First-principles data

r²SCAN gives ZnAuSb [P6<sub>3</sub>mc] an electronic density of states near the Fermi level (within about 0.2 eV) of 0.353 states/eV per atom. PET-OMat-S (machine-learned potential) gives Ni<sub>4</sub>Re [I4/m] an enthalpy of formation of -0.05 eV atom⁻¹. HSE gives SnSi<sub>4</sub>O<sub>9</sub> [C2] (at 6 gigapascals) a volume per atom of 10.7 Å³/atom. rVV10 predicts that C<sub>6</sub>H<sub>6</sub>N<sub>2</sub>O<sub>2</sub>Te [P-1] has a volume per atom of 11.4 Å³/atom.